Calculations on CuFe2V3O12 (P-1) with r2SCAN+U yield a largest atom-resolved magnetic moment of 3.94 μB, a J_s of 0.00 T and an energy gain of the FM state over the most stable alternative spin configuration of -6 meV per magnetic atom.
Calculations on Mn5Si3-type Ti5Si3 with r2SCAN meta-GGA yield an energy width of the hyperbolic regime of 0.00 eV, a chroma of 6, a CIE L* of 79, an a* value of 1, a colour coordinate b* of 6 and a minimum ħω_p over polarizations of 2.23 eV.
With r2SCAN meta-GGA, we obtain for Y2CTe (R-3m) a formation energy from the elements of -1.08 eV atom⁻¹.
With r2SCAN meta-GGA, we obtain for B20 RuGe (P213) a crystallographic density D_x of 10.08 g/cm³, a signed distance to the hull of all other phases (positive above) of 8 meV per atom and an E_coh per atom of 5.34 eV atom⁻¹.